DFT results

Task: estimate the SOGGA11 result for V substituting for Zn in ZnTe [F-43m] (25% V).
Answer: total magnetic moment per cell 3 μ_B and largest on-site spin moment 2.442 μ_B

Q: What does SCAN+rVV10 give for ordered Hf0.25Zr0.75As0.0625P0.9375 [I4/mmm]?
A: The electronic DOS in a window of about ±0.4 eV centered on the Fermi energy is 0.432 states/eV per atom.

Q: What does GGA-PBEsol give for a neutral Pd vacancy (site 3 of 5) in ZrPd14Sn [P4/mmm] (32-atom cell)?
A: The electronic DOS in a window of about ±0.4 eV centered on the Fermi energy is 1.006 states/eV per atom.

Q: What does r2SCAN+SOC give for the (10-10) facet of thorium nitride fluoride [R-3m] (d_slab = 3.4 Å)?
A: The conduction band minimum below the vacuum level is 3.42 eV.

Q: What does SG4 give for Pb2BeMgP4 [I-4]?
A: The computed VBM–CBM gap is 0.24 eV.

Q: What does GGA-PBEsol give for a Pd dopant on a Ni site (Pd_Ni) (4-fold site) in Sn4Ni3IrSr2 [P-4m2] (site fraction 1/12)?
A: The electronic DOS in a window of about ±0.4 eV centered on the Fermi energy is 0.594 states/eV per atom.

Q: What does GGA-PBEsol give for the (11-20) facet of AlTa2C MAX phase (d_slab = 4.6 Å) (remark: doubtful)?
A: The electronic DOS in a window of about ±0.2 eV centered on the Fermi energy is 0.439 states/eV per atom.

Task: estimate the HSE result for Sn2In3RhSc3 [P-62m] (remark: doubtful: it includes the strain energy of another functional's geometry).
Answer: ΔHf -0.64 eV/atom

Task: estimate the r²SCAN result for a neutral S vacancy (site 2 of 4) in CsVP2S7 [C2] (33-atom cell, from the pure elements).
Answer: E_form 1.27 eV

Q: What does LDA give for InGa3N2Sb2 [C2]?
A: The electronic DOS in a window of about ±0.4 eV centered on the Fermi energy is 0.161 states/eV per atom.

Task: estimate the HSE result for the (101) facet of ordered Hf2Ge0.5Si0.5 [P4/mcc] (d_slab = 6.1 Å).
Answer: electron work function 3.37 eV

Task: estimate the GGA-PBEsol result for a Zr dopant on a Ti site (Zr_Ti) in Pt5TiP [P4/mmm] (site fraction 1/4).
Answer: electronic DOS in a window of about ±0.4 eV centered on the Fermi energy 0.567 states/eV per atom

Task: estimate the GGA-PBEsol result for the (11-20) facet of Be2MgP2 [P-3m1] (d_slab = 10.9 Å).
Answer: computed minimum vertical band gap 1.082 eV

Task: estimate the MACE-MPA-0 (machine-learned potential) result for RuPN [Pmn21].
Answer: mean atomic volume 11.9 Å³/atom

Task: estimate the GGA-PBEsol result for Zr2TiNi4Ge4 [Immm].
Answer: mean atomic volume 14.4 Å³/atom

Task: estimate the r2SCAN+D3(BJ) result for a neutral Sr vacancy (V_Sr) in RuScSr2O6 [C2/m] (pure-element reservoirs, 30-atom supercell) (remark: not the ground state; doubtful: it includes the strain energy of another functional's geometry).
Answer: E_form 8.74 eV

Task: estimate the HSE result for Sr3ZnPtO6 [R-3c].
Answer: computed largest energy gap near the Fermi level 4.338 eV and computed energy separation between the highest filled and lowest empty states 4.338 eV

Task: estimate the HSEsol result for a Te dopant on a Se site (Te_Se) (site 1 of 3) in a sheet of gallium monoselenide (site fraction 1/18).
Answer: computed largest energy gap near the Fermi level 2.589 eV and computed energy separation between the highest filled and lowest empty states 2.589 eV

Task: estimate the r²SCAN result for an In dopant on a Cu site (In_Cu) in 2H delafossite copper aluminum dioxide (site fraction 1/8).
Answer: substitution energy 0.99 eV

Task: estimate the optB88-vdW result for a (110) film of ZnBa (around 11 angstroms thick, outermost barium swapped out for calcium).
Answer: electron work function 2.23 eV

Q: What does HSE give for a Lu dopant on a Sc site (Lu_Sc) (site 1 of 3) in Au4RuSc5 [P4/mmm] (Lu doping level: 20%)?
A: The electronic DOS in a window of about ±0.4 eV centered on the Fermi energy is 0.448 states/eV per atom.

Task: estimate the r²SCAN result for the (10-10) facet of GaAu2Mg [P63/mmc] (d_slab = 3.8 Å).
Answer: γ_surf 1.23 J m⁻²

Q: What does r²SCAN give for lithium indium pyrophosphate [P21]?
A: The a-axis lattice constant is 4.916 Å, the length of lattice vector b is 8.461 Å and the lattice constant c is 7.097 Å.

Q: What does optB88-vdW give for the (101) facet of GaKPo2 [I4/mcm] (d_slab = 8.2 Å)?
A: The computed minimum vertical band gap is 1.210 eV.